Simulation summary

Calculations on Fe at the Ga position paired with S at the N position (Fe_Ga–S_N) in α-GaN (charge 0, spin 2, about Cs symmetry, nucleus: Fe with 3 N at 1.97 to 2.05 Å and 1 S at 2.29 Å, part of the defect and with the most spin) with PBEsol on HSE06 geometries yield a spin-up minus spin-down electron count in the atom's Voronoi cell of 3.321 electrons.